With r2SCAN, we obtain for In₃IrPd₂ [Cmmm] a L* (CIELAB colour) of 69, an a* coordinate in CIELAB color space of 1, a b* value of -1 and a CIELAB chroma C* of 2.
With r²SCAN+rVV10, we obtain for arsenic monosulfide [C2/m] a m*_DOS (electrons) of 0.74 m0, an electron effective density of states (Nc) at 300 K of 1.6e+19 per cm³, an E_CB2 − E_CB1 of 0.75 eV, a hole effective mass of 0.60 m0, an effective hole mass for density of states calculations of 1.0 m0 and a VB effective density of states at 300 K of 2.5e+19 per cm³.
With r²SCAN+rVV10, we obtain for As₂K₄MnS₈ [P2/c] a m_h* (24° from a*) of 23 m0.
Calculations on Ag₂Te₄TmY [Cmm2] with r²SCAN+rVV10 yield an energy spacing of the two uppermost valence bands of 0.17 eV.